Computed values

Formula	Space group	System	Method	Remark	Result
Zr2Fe8Si3Ge	Amm2	-	rVV10	doubtful: it includes the strain energy of another functional's geometry	E<sub>f</sub> -0.4 eV per atom
Mg<sub>2</sub>CdZn<sub>2</sub>Se<sub>5</sub> (100) surface	#119	8.2 Å film	HISS	-	calculated band-gap energy 3.2 eV